First-principles data

formula & symmetry & system & functional & remark & calculated E$_{g}$ [eV] & experiment \\
\hline
hexagonal Pd$_{2}$Ge & P$\bar{6}$2m & +1.8% shear strain between [0001] and [11-20] & r²SCAN & - & 0.00 & - \\
tetragonal Hg$_{2}$SnSiBi$_{4}$ & I$\bar{4}$ & - & HSEsol+SOC & - & 0.00 & - \\
monoclinic Hg$_{3}$GeSe$_{4}$ & C2 & - & optPBE-vdW & doubtful: it relaxed to a cell whose proportions differ from the given one's by over 8% & 1.46 & - \\
rhombohedral BaTiO$_{3}$ & - & +1.6% biaxial strain in the (11-20) plane, other dimensions held & HSE & - & 4.14 & BaTiO3 (perovskite): band gap = 3.2 eV (approximate, undoped) \\
rhombohedral ScAl$_{2}$CNO & R$\bar{3}$m & - & M11 & doubtful: the k-mesh, or the interpolation on it, may be too coarse & 7.94 & - \\
Mg2Hg3Zn3Se8 & P3m1 & - & HSE & - & 0.88 & - \\
rhombohedral Pt-Au compound Pt$_{2}$Au$_{3}$ & R$\bar{3}$m & - & HSE & - & 0.00 & - \\
tetragonal ScSF & P4/nmm & - & MVS & - & 1.16 & - \\
tetragonal LuCo$_{2}$Ge$_{2}$ (lutetium cobalt germanide) & I4/mmm & -3% uniaxial strain along [001] & DFT-LDA & - & 0.00 & - \\
orthorhombic Li$_{2}$BaGeSe$_{2}$S$_{2}$ & Fmm2 & on the lattice of Li2PbGeSe2S2 & EV93 & - & 2.23 & - \\
tetragonal LiRh$_{2}$NiC (lithium rhodium nickel carbide) & P4/mmm & on the lattice of MgRh2NiC & PBEsol+SOC & - & 0.00 & - \\
BaMgCd & P-6m2 & on the lattice of BaMgAg & BLYP & - & 0.00 & - \\
tetragonal Ca$_{2}$BeN$_{2}$ (calcium beryllium nitride) & I4/mmm & - & HSE & - & 2.02 & - \\
orthorhombic HgSe (mercury selenide) & Pnma & -2.25% biaxial strain in the (100) plane & MS0 & - & 0.25 & unstrained HgSe (F-43m): band gap = 0.0 eV (zero-gap material) \\
trigonal Hf$_{3}$Zr$_{2}$S$_{6}$Se$_{4}$ & P3m1 & at 2 GPa & HSE06+D3(BJ) & - & 0.62 & - \\
trigonal CaRuNiO$_{6}$ (calcium ruthenium nickel oxide) & P312 & - & PBEsol+SOC & - & 0.00 & - \\